Calculated properties

formula	symmetry	system	theory	remark	result	measured
Ce3HfO8	P4/mmm	-	r²SCAN	-	theoretical lowest direct band-gap energy E_dir 2.204 eV	-
TiTe2	-	sheet	SevenNet-0 (machine-learned potential)	without LO-TO splitting	top zone-centre optical mode 195 cm⁻¹	-
Mo6Mn2Co4C	Fd-3m	-	GGA-PBE	-	formation energy from the elements -0.1 eV/atom	-
Nb2O5	Pmmn	-	GGA-PBEsol	-	static εr 26	Nb2O5 (amorphous): static permittivity 40
TiMoN2	P-6m2	-	PET-OMat-S (machine-learned potential)	-	bulk modulus B0 313 GPa	-
HfTiCN	P3m1	at the lattice parameters of HfZrCN	WC	-	electronic DOS in a window of about ±0.2 eV centered on the Fermi energy 0.442 states/eV per atom; mean Fermi velocity ⟨vF⟩ 3.624 10⁵ m/s	-
phenacite-type trigermanium tetranitride	-	+1% (0001) biaxial strain	GGA-PBE	-	strain component in the direction normal to (0001) -0.434 %	-
Ba2GaFeO4F2	I4/mmm	at the lattice parameters of Ba2ScGaO4F2	DFT-LDA	-	maximum local spin moment 3.512 μB	-
HfGeSi2O8	I-4m2	-	SevenNet-0 (machine-learned potential)	-	mean atomic volume 10 Å³ per atom	-
ordered AlP0.5As0.5	R3m	at the lattice parameters of Ga2PAs	HSE	-	theoretical lowest direct band-gap energy E_dir 2.896 eV	-
TaWAl6	P4/mmm	-	DFT-LDA	-	formation energy from the elements -0.2 eV/atom	-
ordered Ta1.5Nb1.5Pb	R32	-	MACE-MPA-0 (machine-learned potential)	-	elastic modulus C44 64.16 GPa	-